First-principles data

At the rVV10 level, Zr₂SnPt₃Se₆Te₆ in No. 8 shows a mean distance from Pt to its 6 nearest neighbours of 2.640 Å and a mean distance from Sn to its 6 nearest neighbours of 2.791 Å.

At the r²SCAN level, calcium hafnium platinum oxide (Ca₄HfPtO₈) in No. 10 shows a mean distance from Pt to its 6 nearest neighbours of 2.067 Å and a mean distance from Hf to its 6 nearest neighbours of 2.099 Å.

At the HSE level, PdPtF8 in Imm2 shows a mean distance from Pt to its 6 nearest neighbours of 1.955 Å.

At the r²SCAN level, ScNi₂Pt₂Au intermetallic in No. 44 shows a mean distance from Pt to its 6 nearest neighbours of 2.550 Å.